When ScN (scandium nitride) (space group Fm-3m, #225) (in shear on (111) along [11-2], other stresses relaxed) is calculated with r2SCAN (remark: past the first instability in r2SCAN), the E_strain at shear strain γ = 10.5% is 64.1 meV atom⁻¹, the E_strain at shear strain γ = 14% is 113.3 meV atom⁻¹, the E_strain at shear strain γ = 17.5% is 174.8 meV atom⁻¹, the E_strain at shear strain γ = 21% is 247.2 meV atom⁻¹, the E_strain at shear strain γ = 24.5% is 328.5 meV atom⁻¹ and the E_strain at shear strain γ = 28% is 418.1 meV atom⁻¹. We ran r2SCAN on NbN (niobium nitride) (space group Fm-3m, #225) (in biaxial tension in (110), equal strains in the plane, free along its normal) (remark: in r2SCAN the structure is unstable, or nearly so, even before it's strained) and found that its elastic strain energy per atom under a biaxial strain of 20% is 826.0 meV atom⁻¹, its elastic strain energy per atom under a biaxial strain of 22% is 979.3 meV atom⁻¹, its elastic strain energy per atom under a biaxial strain of 24% is 1141.6 meV atom⁻¹, its elastic strain energy per atom under a biaxial strain of 26% is 1310.3 meV atom⁻¹, its elastic strain energy per atom under a biaxial strain of 28% is 1481.4 meV atom⁻¹ and its elastic strain energy per atom under a biaxial strain of 30% is 1653.1 meV atom⁻¹. We ran r2SCAN on NbAl3 (niobium trialuminide) (space group I4/mmm, #139) (D022 structure, in tension along [100], other stresses relaxed) and found that its elastic strain energy per atom under a tensile strain of 1% is 1.1 meV atom⁻¹, its elastic strain energy per atom under a tensile strain of 2.5% is 6.8 meV atom⁻¹, its elastic strain energy per atom under a tensile strain of 5% is 26.5 meV atom⁻¹, its elastic strain energy per atom under a tensile strain of 7.5% is 57.8 meV atom⁻¹, its elastic strain energy per atom under a tensile strain of 10% is 99.4 meV atom⁻¹ and its elastic strain energy per atom under a tensile strain of 12.5% is 149.3 meV atom⁻¹. When RuSi (ruthenium monosilicide) (space group Pm-3m, #221) (in tension along [211], other stresses relaxed) is calculated with r2SCAN (remark: past the first instability in r2SCAN), the elastic strain energy per atom under a tensile strain of 7.5% is 47.9 meV atom⁻¹, the elastic strain energy per atom under a tensile strain of 10% is 80.5 meV atom⁻¹, the elastic strain energy per atom under a tensile strain of 12.5% is 117.5 meV atom⁻¹, the elastic strain energy per atom under a tensile strain of 15% is 156.9 meV atom⁻¹, the elastic strain energy per atom under a tensile strain of 17.5% is 197.4 meV atom⁻¹ and the elastic strain energy per atom under a tensile strain of 20% is 238.0 meV atom⁻¹. When KTaO3 (potassium tantalate) (space group Pm-3m, #221) (cubic perovskite structure, in tension along [100], other stresses relaxed) is calculated with r2SCAN (remark: past the first instability in r2SCAN), the elastic strain energy per atom under a tensile strain of 1% is 1.7 meV atom⁻¹, the elastic strain energy per atom under a tensile strain of 2.5% is 10.0 meV atom⁻¹, the elastic strain energy per atom under a tensile strain of 5% is 36.6 meV atom⁻¹, the elastic strain energy per atom under a tensile strain of 7.5% is 75.7 meV atom⁻¹, the elastic strain energy per atom under a tensile strain of 10% is 123.9 meV atom⁻¹ and the elastic strain energy per atom under a tensile strain of 12.5% is 178.7 meV atom⁻¹. When Pd2Al3 (space group P-3m1, #164) (D513 structure, in tension along [2-1-10], other stresses relaxed) is calculated with r2SCAN, the elastic strain energy per atom under a tensile strain of 1% is 0.9 meV atom⁻¹, the elastic strain energy per atom under a tensile strain of 2.5% is 5.7 meV atom⁻¹, the elastic strain energy per atom under a tensile strain of 5% is 22.1 meV atom⁻¹, the elastic strain energy per atom under a tensile strain of 7.5% is 47.6 meV atom⁻¹, the elastic strain energy per atom under a tensile strain of 10% is 81.2 meV atom⁻¹ and the elastic strain energy per atom under a tensile strain of 12.5% is 121.1 meV atom⁻¹. We ran r2SCAN on Ni3Sn4 (space group C2/m, #12) (Ni3Sn4-type structure, axes b < c < a, β = 105°, in shear on (001) along [010], other stresses relaxed) and found that its E_strain at shear strain γ = 1.4% is 0.7 meV atom⁻¹, its E_strain at shear strain γ = 3.5% is 4.5 meV atom⁻¹, its E_strain at shear strain γ = 7% is 17.8 meV atom⁻¹, its E_strain at shear strain γ = 10.5% is 39.3 meV atom⁻¹, its E_strain at shear strain γ = 14% is 68.0 meV atom⁻¹ and its E_strain at shear strain γ = 16.3% is 90.4 meV atom⁻¹. When an ordered alloy with Mn substituting for 1 of 16 Mo atoms in Mo (molybdenum) (space group Im-3m, #229) (neutral Mo15Mn cell of symmetry Pm-3m, in tension along [100], other stresses relaxed) is calculated with r2SCAN, the elastic strain energy per atom under a tensile strain of 1% is 1.7 meV atom⁻¹, the elastic strain energy per atom under a tensile strain of 2.5% is 10.5 meV atom⁻¹, the elastic strain energy per atom under a tensile strain of 5% is 39.9 meV atom⁻¹, the elastic strain energy per atom under a tensile strain of 7.5% is 84.2 meV atom⁻¹, the elastic strain energy per atom under a tensile strain of 10% is 139.6 meV atom⁻¹ and the elastic strain energy per atom under a tensile strain of 12.5% is 201.3 meV atom⁻¹. When TaN (space group P-62m) (ε-phase structure, in shear on (01-10) along [0001], other stresses relaxed) is calculated with r2SCAN (remark: past the first instability in r2SCAN), the E_strain at shear strain γ = 21% is 271.2 meV atom⁻¹, the E_strain at shear strain γ = 24.5% is 348.9 meV atom⁻¹, the E_strain at shear strain γ = 28% is 426.6 meV atom⁻¹ and the E_strain at shear strain γ = 31.5% is 501.6 meV atom⁻¹. When Si3N4 (space group P31c) (α-Si3N4-type structure, in tension along [10-10], other stresses relaxed) is calculated with r2SCAN, the elastic strain energy per atom under a tensile strain of 15% is 254.9 meV atom⁻¹, the elastic strain energy per atom under a tensile strain of 17.5% is 336.9 meV atom⁻¹ and the elastic strain energy per atom under a tensile strain of 18.8% is 379.2 meV atom⁻¹. We ran r2SCAN on CdS (space group P63mc) (wurtzite structure, in shear on (0001) along [1-100], other stresses relaxed) and found that its E_strain at shear strain γ = 21% is 47.3 meV atom⁻¹, its E_strain at shear strain γ = 24.5% is 62.0 meV atom⁻¹, its E_strain at shear strain γ = 28% is 77.3 meV atom⁻¹, its E_strain at shear strain γ = 31.5% is 92.4 meV atom⁻¹ and its E_strain at shear strain γ = 35% is 105.9 meV atom⁻¹. When BaTiO3 (barium titanate) (space group P4mm, #99) (tetragonal perovskite structure, in shear on (010) along [101], other stresses relaxed) is calculated with r2SCAN (remark: in r2SCAN the structure is unstable, or nearly so, even before it's strained; the structure may change to another form before the highest stress; past the peak, where the crystal may have given way), the E_strain at shear strain γ = 36.8% is 241.3 meV atom⁻¹.